Simulation summary

We ran r²SCAN on a neutral Ga vacancy (next to 1 As, 2 P and 1 Sb) in Ga8P6AsSb (space group Amm2) (32-atom cell, from the pure elements) and found that its defect formation enthalpy ΔHf is 3.05 eV.